Calculated properties

Mg2Zr2C in R-3m | r2SCAN meta-GGA | electrons per atom (filled shells, Zr 4d) 3.1 | band centre from the Fermi level (filled shells, Zr 4d) -2.22 eV | electrons per atom (filled shells, C 2p) 3.3 | band centre from the Fermi level (filled shells, C 2p) -3.33 eV
Ca2Ga6Al in P-3m1 | r2SCAN meta-GGA | formation energy -0.40 eV/atom